Simulation summary

With PBEsol + non-self-consistent spin-orbit coupling on rescaled r²SCAN geometries, we obtain for an isolated [100] wire in vacuum, 1.52 nm in diameter, of Nb (space group #229) (33 atoms per unit cell, T = 300 K, transport along the wire axis) (remark: not checked against measurements; functionals differ widely on its moments; its moments gain little, and may vanish with more k-points; the k-mesh may miscount a channel) a ballistic-limit conductance (chemical potential shift Δμ = -0.2 eV) of 27.6 G₀, a ballistic-limit conductance (chemical potential shift Δμ = -0.1 eV) of 24.7 G₀, a ballistic-limit conductance (chemical potential shift Δμ = +0.1 eV) of 22.7 G₀ and a ballistic-limit conductance (chemical potential shift Δμ = +0.2 eV) of 23.0 G₀.
With r²SCAN, we obtain for an isolated [2-1-10] wire in vacuum, 0.58 nm in diameter, of Pd2Si (space group #189) (12-atom Pd8Si4 repeat unit, axial transport at 300 K) (remark: not checked against measurements; partly reconstructed from the ideal cut) a ballistic-limit conductance (chemical potential shift Δμ = -0.2 eV) of 1.33 G₀, a ballistic-limit conductance (chemical potential shift Δμ = -0.1 eV) of 1.62 G₀, a ballistic-limit conductance (chemical potential shift Δμ = +0.1 eV) of 1.73 G₀ and a ballistic-limit conductance (chemical potential shift Δμ = +0.2 eV) of 1.09 G₀.
Calculations on an isolated [001] wire in vacuum, 0.45 nm in diameter, of TiAl (space group #123) (indices of the four-atom cell, 4 atoms per repeat, as Al2Ti2, 300 K, current along the wire) with PBEsol on rescaled r²SCAN geometries (remark: not checked against measurements; very sensitive to the Fermi level) yield a ballistic Landauer conductance of 1.56 G₀, an area-specific ballistic conductance G_bal/A of 0.774 ×10¹⁵ S/m², a ratio of ballistic conductance per cross-sectional area to that of the bulk of 1.04, a ratio of electrical conductivity to that of the bulk for a common constant relaxation time of 1.00 and a percentage of ballistic conductance carried by majority-spin electrons of 66 %.
Calculations on an isolated [111] wire in vacuum, 0.95 nm in diameter, of Al (space group #225) (31 atoms per unit cell, T = 300 K, transport along the wire axis) with PBEsol on rescaled r²SCAN geometries (remark: not checked against measurements) yield a ballistic Landauer conductance of 8.52 G₀, an area-specific ballistic conductance G_bal/A of 0.914 ×10¹⁵ S/m², a ratio of ballistic conductance per cross-sectional area to that of the bulk of 0.619 and a ratio of electrical conductivity to that of the bulk for a common constant relaxation time of 0.379.